DFT results

LC-ωPBE predicts that AgInGeTe3S [P1, triclinic] (remark: doubtful: it includes the strain energy of another functional's geometry) has an AgInGeS4–AgInGeTe4 mixing energy (I-4 endmembers as reference) of 20.01 meV per atom.